DFT results

An O atom (bonded to 1 In, 1 Ga and 2 Zn at 1.84 to 2.25 Å) in a-InGaZnO4 (low density, 4.75 g/cc) (defect-free, melt-quenched sample 6) was studied in DFT-r2SCAN (remark: such values missed their lab check; a learned potential made the glass), where its ¹⁷O QCC (C_Q) equals -2.73 MHz and its electric field gradient asymmetry parameter equals 0.22.